DFT results

At the DFT-r2SCAN level, CNNbTi in P3m1 shows a unit-cell edge length a of 3.025 Å, a cell length c of 5.270 Å, a mass density of 6.633 g cm⁻³, an average distance from each atom to its closest neighbor of 2.167 Å and a Ti–neighbour distance averaged over the 6 closest atoms of 2.171 Å.
According to PET-MAD-S 1.6 (machine-learned potential), cubic Br3CsSn has a V/N of 40 Å^3/atom.
According to DFT-PBE, CoRhRuTi in Pmmm has an E_f of -0.3 eV per atom.
According to Stillinger-Weber (force field), Hg2STe2Zn in P3m1 has a bulk modulus of 53 GPa.
At the DFT-PBE level, an ultrathin sheet of HfSe2 (two layers, parallel, Se over Se) shows an ionization potential of 5.5 eV.
At the DFT-PBE level, GeScSiV in P2_1 (2 + 2 superlattice) shows a V/N of 16 Å^3/atom.
At the DFT-PBE level, CoPtNi2Cu2 in P3m1 (1 + 1 superlattice) shows a density of states N(E) averaged over approximately EF ± 0.4 eV of 1.039 states/eV per atom, a spin polarization near the Fermi level of -55.24 % and a largest local spin magnetic moment μ_spin of 1.772 μB.
At the DFT-PBEsol level, HgMgTe3Zn in Imm2 shows an E_f of -0.4 eV per atom.